First-principles data

a free-standing (101) film of 5 cation layers cut from tetragonal (P42/nmc) Hf0.5Zr0.5O2, indexed on a 3.6 × 3.6 × 5.2 Å cell, Hf and Zr in alternate planes, bare by LDA on r²SCAN+rVV10 geometries (remark: not checked against measurements; it may have no barrier to the lower form; only metastable) => surface energy (mean of both faces) 1.44 J m⁻², ΔE_tot w.r.t. the bulk P21/c phase 491.0 meV per cation, absolute difference in E_vac between the top and bottom surfaces 0.01 eV
a free-standing (001) film of 2 cation layers cut from tetragonal (P42/nmc) HfO2, indexed on a 3.6 × 3.6 × 5.2 Å cell, with 2 H2O taken up on each face per 25 Å² cell by one-shot HSE06 on r²SCAN+rVV10 orbitals and geometries (remark: the same calculation in r2SCAN+rVV10 missed its lab check; it may have no barrier to the lower form; only metastable) => surface energy (mean of both faces, relative to the crystal and free H2O at 0 K) 0.15 J m⁻²
a free-standing (010) film of 9 cation layers cut from θ (C2/m) Al2O3, indexed on a 11.8 × 2.9 × 5.6 Å cell, bare by one-shot HSE06 on r²SCAN+rVV10 orbitals and geometries (remark: not checked against measurements) => surface energy (mean of both faces) 1.72 J m⁻², energy with respect to the bulk α phase (corundum structure, space group R-3c) 427.9 meV per cation
unsupported (101) slab of rutile GeO2 (space group P42/mnm) containing 6 cation layers, 2×1 supercell of 46 Å², on each face 1 O sites each replaced by 2 Cl by r²SCAN on r²SCAN+rVV10 geometries (remark: not checked against measurements) => surface energy (mean of both faces, relative to the crystal and free HCl and H2O at 0 K) 1.30 J m⁻², energy referenced to the bulk rutile-type (P42/mnm) phase and free HCl and H2O molecules at 0 K 312.2 meV per cation, formation energy of the Cl-substituted slab from the clean slab and HCl with loss of H2O, per O replaced by 2 Cl (negative if favourable) -1.434 eV, absolute difference in E_vac between the top and bottom surfaces 0.05 eV
free-standing (111)-cut slab of CaF₂-type CeO2 (Fm-3m) containing 5 cation planes, O-to-N exchange at 3:2, 1× per face per 51 Å² cell by PBEsol on r²SCAN+rVV10 geometries (remark: not checked against measurements) => surface energy (mean of both faces, relative to the crystal and free NH3 and H2O at 0 K) 2.44 J m⁻², energy relative to the bulk cubic (fluorite, Fm-3m) phase and free NH3 and H2O at 0 K 777.1 meV per cation, substitution energy relative to the bare film per 3 O replaced with 2 N, with NH3 as reactant and H2O as product (negative if favourable) 5.139 eV, absolute difference in E_vac between the top and bottom surfaces 0.00 eV
unsupported (100) nanosheet comprising 4 cationic layers of antipolar Pbca-ZrO2, orientation given in the axes of a 10.1 × 5.3 × 5.1 Å cell, both faces clean by HSE06 on r²SCAN+rVV10 geometries (remark: not checked against measurements; it may have no barrier to the lower form; only metastable) => surface energy (mean of both faces) 1.74 J m⁻², ΔE_tot w.r.t. the bulk P21/c phase 783.5 meV per cation, absolute difference in E_vac between the top and bottom surfaces 0.00 eV